{"formula": "amorphous SiO2 with 4.1 OH per nm²", "case": "band of the O-H stretch of hydrogen-bonded OH bonded to Si (the higher in wavenumber of 2 such; one mode per cell) at the reacting site after the step (O)2Hf(NEtMe)2* + H2O → (O)2Hf(NEtMe)(OH)* + HNEtMe (earlier: Hf(NEtMe)4 binds at O-H and loses NEtMe as HNEtMe, then the grafted group loses NEtMe as HNEtMe to another O-H), 1.5 nm² cell", "xc": "r2SCAN+rVV10", "remark": "such values missed their lab check in r2SCAN+rVV10; one small patch, and a learned potential made the glass; the product may have lower forms; rough for a hydrogen-bonded group", "anharmonicity-corrected wavenumber (Morse model) [cm-1]": 3259}